compound; symmetry; theory; net magnetic moment μ [Bohr magnetons per atom]
ZrFeP; Pnma; PBE; 0.00